Simulation summary

[r2SCAN meta-GGA] shandite-type Pb2Pd3S2: G = 22 GPa, elastic modulus (E) = 60 GPa
[r2SCAN+rVV10] Ga4HgAs4Te [P1]: G = 36 GPa, elastic modulus (E) = 91 GPa